According to DFT-r2SCAN, monoclinic strontium orthotitanate [P2_1/c, monoclinic] has a per cent change in a-axis length for a unit-cell volume change of 1 per cent of 0.36, a relative change in lattice constant b (%) for a volume expansion of 1% of 0.29 and a linear strain along c (%) per 1% increase in volume of 0.39. At the r2SCAN+U level, monoclinic CoNbO4 [C2/m, monoclinic] shows a per cent change in a-axis length for a unit-cell volume change of 1 per cent of 0.36, a relative change in lattice constant b (%) for a volume expansion of 1% of 0.32 and a linear strain along c (%) per 1% increase in volume of 0.33. At the DFT-r2SCAN level, trigonal MgZnO2 [P3m1, trigonal] shows a per cent change in a-axis length for a unit-cell volume change of 1 per cent of 0.28 and a linear strain along c (%) per 1% increase in volume of 0.43. According to r2SCAN+rVV10, tetragonal Ba3GeO [I4/mcm, tetragonal] has a per cent change in a-axis length for a unit-cell volume change of 1 per cent of 0.37 and a linear strain along c (%) per 1% increase in volume of 0.26. At the r2SCAN+U level, monoclinic La5V2O12 [C2, monoclinic] shows a per cent change in a-axis length for a unit-cell volume change of 1 per cent of 0.18, a relative change in lattice constant b (%) for a volume expansion of 1% of 0.46 and a linear strain along c (%) per 1% increase in volume of 0.38. According to DFT-r2SCAN, beta-Y2Si2O7 [C2/m] has a per cent change in a-axis length for a unit-cell volume change of 1 per cent of 0.20, a relative change in lattice constant b (%) for a volume expansion of 1% of 0.47 and a linear strain along c (%) per 1% increase in volume of 0.38. According to DFT-r2SCAN, monoclinic Cu2ZnSiTeS3 [Cm, monoclinic] has a per cent change in a-axis length for a unit-cell volume change of 1 per cent of 0.31, a relative change in lattice constant b (%) for a volume expansion of 1% of 0.38 and a linear strain along c (%) per 1% increase in volume of 0.30. According to DFT-r2SCAN, orthorhombic barium digermanate [Cmce, orthorhombic] has a per cent change in a-axis length for a unit-cell volume change of 1 per cent of 0.18, a relative change in lattice constant b (%) for a volume expansion of 1% of 0.23 and a linear strain along c (%) per 1% increase in volume of 0.59. According to DFT-r2SCAN, GaAl7N8 [Cm] has a per cent change in a-axis length for a unit-cell volume change of 1 per cent of 0.36, a relative change in lattice constant b (%) for a volume expansion of 1% of 0.33 and a linear strain along c (%) per 1% increase in volume of 0.33. At the DFT-r2SCAN level, hexagonal Y5Pb3 [P6_3/mcm, hexagonal] shows a per cent change in a-axis length for a unit-cell volume change of 1 per cent of 0.27 and a linear strain along c (%) per 1% increase in volume of 0.45. At the DFT-r2SCAN level, Cs2H6TeO6Cl2 [P21/c] shows a per cent change in a-axis length for a unit-cell volume change of 1 per cent of 0.35, a relative change in lattice constant b (%) for a volume expansion of 1% of 0.29 and a linear strain along c (%) per 1% increase in volume of 0.38. According to DFT-r2SCAN, rhombohedral RbTmO2 [R-3m, rhombohedral] has a per cent change in a-axis length for a unit-cell volume change of 1 per cent of 0.29 and a linear strain along c (%) per 1% increase in volume of 0.41. According to DFT-r2SCAN, Ruddlesden–Popper Ba3Sn2O7 has a per cent change in a-axis length for a unit-cell volume change of 1 per cent of 0.33 and a linear strain along c (%) per 1% increase in volume of 0.34. At the DFT-r2SCAN level, orthorhombic BaLaGaO4 [P2_12_12_1, orthorhombic] shows a per cent change in a-axis length for a unit-cell volume change of 1 per cent of 0.32, a relative change in lattice constant b (%) for a volume expansion of 1% of 0.45 and a linear strain along c (%) per 1% increase in volume of 0.22. According to DFT-r2SCAN, orthorhombic YCu2 [Imma, orthorhombic] has a per cent change in a-axis length for a unit-cell volume change of 1 per cent of 0.10, a relative change in lattice constant b (%) for a volume expansion of 1% of 0.56 and a linear strain along c (%) per 1% increase in volume of 0.34. According to DFT-r2SCAN, rhombohedral Hf2Ru3Sb2 [R3m, rhombohedral] has a per cent change in a-axis length for a unit-cell volume change of 1 per cent of 0.32 and a linear strain along c (%) per 1% increase in volume of 0.36. At the DFT-r2SCAN level, DyAl3 [R-3m] shows a per cent change in a-axis length for a unit-cell volume change of 1 per cent of 0.39 and a linear strain along c (%) per 1% increase in volume of 0.21. According to r2SCAN+rVV10, olivine-type Mn2SnSe4 has a per cent change in a-axis length for a unit-cell volume change of 1 per cent of 0.38, a relative change in lattice constant b (%) for a volume expansion of 1% of 0.40 and a linear strain along c (%) per 1% increase in volume of 0.22. At the DFT-r2SCAN level, orthorhombic YGe2 [Cmmm, orthorhombic] shows a per cent change in a-axis length for a unit-cell volume change of 1 per cent of 0.26, a relative change in lattice constant b (%) for a volume expansion of 1% of 0.47 and a linear strain along c (%) per 1% increase in volume of 0.27. At the DFT-r2SCAN level, Mg3(AsO4)2 [P21/c] shows a per cent change in a-axis length for a unit-cell volume change of 1 per cent of 0.08, a relative change in lattice constant b (%) for a volume expansion of 1% of 0.41 and a linear strain along c (%) per 1% increase in volume of 0.31. At the DFT-r2SCAN level, orthorhombic Co3Ga2Ge [Cmmm, orthorhombic] shows a per cent change in a-axis length for a unit-cell volume change of 1 per cent of 0.33, a relative change in lattice constant b (%) for a volume expansion of 1% of 0.34 and a linear strain along c (%) per 1% increase in volume of 0.32. According to r2SCAN+rVV10, rhombohedral Cd4TeSe3 [R3m, rhombohedral] has a per cent change in a-axis length for a unit-cell volume change of 1 per cent of 0.34 and a linear strain along c (%) per 1% increase in volume of 0.32. At the DFT-r2SCAN level, tetragonal BaLa2Ta2N6 [I4/mmm, tetragonal] shows a per cent change in a-axis length for a unit-cell volume change of 1 per cent of 0.27 and a linear strain along c (%) per 1% increase in volume of 0.45. According to r2SCAN+rVV10, trigonal platinum ditelluride [P-3m1, trigonal] has a per cent change in a-axis length for a unit-cell volume change of 1 per cent of 0.07 and a linear strain along c (%) per 1% increase in volume of 0.85.